Calculated properties

With PBE0-D3(BJ), we obtain for the gas-phase reaction Co(MeCp)2 + HF → Co(MeCp)F + MeCpH (remark: not checked against measurements; a ground state's spin is unsure) a reaction enthalpy ΔH_r at T = 298 K of 57.7 kJ mol⁻¹ and a ΔS of reaction at T = 298 K and p = 1 bar of 73 J/(mol K).
Calculations on the gas-phase reaction In(OEt)3 + H2S → In(OEt)2(SH) + EtOH with r²SCAN-D4//PBE0-D3(BJ) (remark: not checked against measurements) yield a reaction enthalpy ΔH_r at T = 298 K of -58.5 kJ mol⁻¹.
Calculations on the gas-phase reaction SnCl3(StBu) → SnCl3(SH) + Me2C=CH2 with ωB97M(2)//PBE0-D3(BJ) (remark: not checked against measurements) yield a reaction enthalpy ΔH_r at T = 298 K of 87.1 kJ mol⁻¹.
Calculations on the gas-phase reaction As(NMe2)3 + HF → AsF(NMe2)2 + HNMe2 with ωB97M(2)//PBE0-D3(BJ) (remark: not checked against measurements) yield a reaction enthalpy ΔH_r at T = 298 K of -49.2 kJ mol⁻¹.
With PW6B95-D3(BJ)//ωB97X-D3(BJ), we obtain for the gas-phase silylation InCp + SiH4 → In(SiH3) + CpH (remark: not checked against measurements) an enthalpy change of the reaction at 298 K of 157.4 kJ mol⁻¹.
With r²SCAN-D4//PBE0-D3(BJ), we obtain for the gas-phase reaction Zn(OMe)2 + HF → ZnF(OMe) + MeOH (remark: not checked against measurements) a reaction enthalpy ΔH_r at T = 298 K of -36.7 kJ mol⁻¹.
With RPBE//PBE0-D3(BJ), we obtain for the gas-phase reaction Zr(N(CH3)2)3Cp → Zr(N(CH3)2)3 + Cp (remark: not checked against measurements) a reaction enthalpy Δ_rH at T = 298 K of 306.1 kJ mol⁻¹.
Calculations on the gas-phase reaction Al(CH3CH(CH2)CH3)2(acac) → Al(CH3CH(CH2)CH3)(CH3CHCH2)(acac) + CH3 (acac: acetylacetonate) with ωB97M-V//PBE0-D3(BJ) (remark: not checked against measurements) yield a reaction enthalpy Δ_rH at T = 298 K of 348.5 kJ mol⁻¹.
With ωB97M(2)//PBE0-D3(BJ), we obtain for the gas-phase reaction AlH2(NEtMe) → AlH + HNEtMe (remark: not checked against measurements) a reaction enthalpy ΔH_r at T = 298 K of 208.4 kJ mol⁻¹.
Calculations on the gas-phase reaction Y(MeCp)3 + NH3 → Y(MeCp)2(NH2) + MeCpH with CCSD(T)//PBE0-D3(BJ) (remark: not checked against measurements) yield a reaction enthalpy ΔH_r at T = 298 K of 80.2 kJ mol⁻¹.
With PW6B95-D3(BJ)//ωB97X-D3(BJ), we obtain for the gas-phase silylation MoOF4 + Si2H6 → MoO(SiH3)F3 + SiH3F (remark: not checked against measurements) an enthalpy change of the reaction at 298 K of -36.5 kJ mol⁻¹.
Calculations on the gas-phase reaction CH3CH(CH3)CHC(CH3)CH3 → Hdmpd + H2 (Hdmpd: 2,4-dimethyl-1,3-pentadiene) with ωB97M(2)//PBE0-D3(BJ) (remark: not checked against measurements) yield a reaction enthalpy Δ_rH at T = 298 K of 120.1 kJ mol⁻¹.
With CCSD(T)//PBE0-D3(BJ), we obtain for the gas-phase reaction YH3 + H2O → YH2(OH) + H2 (remark: not checked against measurements) a reaction enthalpy ΔH_r at T = 298 K of -190.1 kJ mol⁻¹.
Calculations on the gas-phase abstraction Ru(CH2CHCHCH2)(PhEt) + H → Ru(cyclo[C(CH2CH2)CHCHCHCHCH])(CH2CHCHCH2) + H2 (PhEt: ethylbenzene) with ωB97M-V//ωB97X-D3(BJ) (remark: this method missed its lab check on transition metals' reaction enthalpies) yield an enthalpy change of the reaction at 298 K of -9.0 kJ mol⁻¹, a ΔG_rxn (100 °C, 1 bar) of -17.2 kJ mol⁻¹, a ΔG_rxn (200 °C, 1 bar) of -19.9 kJ mol⁻¹, a ΔG_rxn (300 °C, 1 bar) of -22.9 kJ mol⁻¹ and a ΔG_rxn (400 °C, 1 bar) of -26.0 kJ mol⁻¹.
Calculations on the gas-phase ligand exchange Rh(hfac)(CO)2 + AlH3 → RhH(CO)2 + AlH2(hfac) (hfac: hexafluoroacetylacetonate) with PW6B95-D3(BJ)//ωB97X-D3(BJ) (remark: not checked against measurements) yield an enthalpy change of the reaction at 298 K of -88.6 kJ mol⁻¹.
With PBE0-D3(BJ)//ωB97X-D3(BJ), we obtain for the homogeneous gas-phase protolytic reaction between BCl3 and HCOOH producing BCl2OCHO and HCl an enthalpy change of the reaction at 298 K of -9.4 kJ mol⁻¹.
With r²SCAN-D4//ωB97X-D3(BJ), we obtain for the gas-phase reaction HfI4 + SiH(OSiH3)3 → Hf(Si(OSiH3)3)I3 + HI (second reactant: a molecular model of a hydride; surface modeled: silica) (remark: not checked against measurements; the new group bends back onto the metal, which a surface may not allow) an enthalpy change of the reaction at 298 K of 199.5 kJ mol⁻¹.
Calculations on the homogeneous gas-phase protolytic reaction between RhCl(PF3)2 and N2H4 producing Rh(NH2NH)(PF3)2 and HCl with PW6B95-D3(BJ)//ωB97X-D3(BJ) (remark: the same calculation in ωB97M-V missed its lab check on transition metals' reaction enthalpies) yield an enthalpy change of the reaction at 298 K of -7.0 kJ mol⁻¹.
Calculations on the gas-phase reaction B(OiPr)3 + NH3 → B(NH2)(OiPr)2 + iPrOH with r²SCAN-D4//PBE0-D3(BJ) (remark: not checked against measurements) yield a reaction enthalpy ΔH_r at T = 298 K of 40.9 kJ mol⁻¹.
Calculations on the gas-phase reaction CoI2 + H2 → CoHI + HI with PBE0-D3(BJ) (remark: not checked against measurements; spin-orbit coupling is treated only roughly) yield a reaction enthalpy ΔH_r at T = 298 K of 165.1 kJ mol⁻¹ and a ΔS of reaction at T = 298 K and p = 1 bar of 43 J/(mol K).
With ωB97M-V//PBE0-D3(BJ), we obtain for the gas-phase reaction Zn(C2H5)(dmap) → Zn(C2H5)(CH3) + CH3N(CH3)CH2CHO (dmap: 1-dimethylamino-2-propoxide) (remark: not checked against measurements) a reaction enthalpy Δ_rH at T = 298 K of 153.0 kJ mol⁻¹.
Calculations on the gas-phase reaction Ge(iBu)Cl3 → GeHCl3 + Me2C=CH2 with r²SCAN-D4//PBE0-D3(BJ) (remark: not checked against measurements) yield a reaction enthalpy ΔH_r at T = 298 K of 122.9 kJ mol⁻¹.
Calculations on the gas-phase abstraction reaction of NbCl5 with SiCl3 to give NbCl4 and SiCl4 with CCSD(T)//ωB97X-D3(BJ) (remark: the same calculation in ωB97M-V missed its lab check on transition metals' reaction enthalpies) yield an enthalpy change of the reaction at 298 K of -177.9 kJ mol⁻¹.
With ωB97M(2)//PBE0-D3(BJ), we obtain for the gas-phase reaction GaEtCl2 → GaHCl2 + C2H4 (remark: not checked against measurements) a reaction enthalpy ΔH_r at T = 298 K of 127.6 kJ mol⁻¹.
Calculations on the gas-phase reaction SiHMe(OEt)2 → SiH2Me(OEt) + MeCHO with ωB97M-V//PBE0-D3(BJ) in PySCF (remark: not checked against measurements) yield a reaction enthalpy ΔH_r at T = 298 K of 179.7 kJ mol⁻¹.
Calculations on the gas-phase reaction Hacac → CH3C(OH)CHCO + CH3 (Hacac: acetylacetone (enol)) with RPBE//PBE0-D3(BJ) yield a reaction enthalpy Δ_rH at T = 298 K of 333.6 kJ mol⁻¹.
Calculations on the gas-phase reaction Al(CH3)I2 → Al(CH3)I + I with ωB97M(2)//PBE0-D3(BJ) (remark: not checked against measurements) yield a reaction enthalpy Δ_rH at T = 298 K of 344.4 kJ mol⁻¹.
Calculations on the gas-phase reaction Mo(NtBu)2(NMe2)2 + NH3 → Mo(NtBu)2(NH2)(NMe2) + HNMe2 with PBE0-D3(BJ) (remark: not checked against measurements) yield a reaction enthalpy ΔH_r at T = 298 K of 15.9 kJ mol⁻¹ and a ΔS of reaction at T = 298 K and p = 1 bar of 30 J/(mol K).
With r²SCAN+rVV10//PBE0-D3(BJ), we obtain for the gas-phase reaction MoOI4 → MoOI3 + I (remark: not checked against measurements) a reaction enthalpy Δ_rH at T = 298 K of 94.2 kJ mol⁻¹.
Calculations on the gas-phase ligand exchange TaI5 + Al(CH3)2Cl → TaClI4 + Al(CH3)2I with PBE0-D3(BJ)//ωB97X-D3(BJ) (remark: not checked against measurements) yield an enthalpy change of the reaction at 298 K of -2.4 kJ mol⁻¹.
With r²SCAN-D4//PBE0-D3(BJ), we obtain for the gas-phase reaction Ir(thd)(CO)2 + NH3 → Ir(NH2)(CO)2 + Hthd (thd: 2,2,6,6-tetramethyl-3,5-heptanedionato) (remark: not checked against measurements) a reaction enthalpy ΔH_r at T = 298 K of 128.7 kJ mol⁻¹.
Calculations on the gas-phase reaction Co(MeCp)2 + H2O → Co(MeCp)(OH) + MeCpH with PBE0-D3(BJ) (remark: not checked against measurements; a ground state's spin is unsure) yield a reaction enthalpy ΔH_r at T = 298 K of 95.0 kJ mol⁻¹ and a ΔS of reaction at T = 298 K and p = 1 bar of 70 J/(mol K).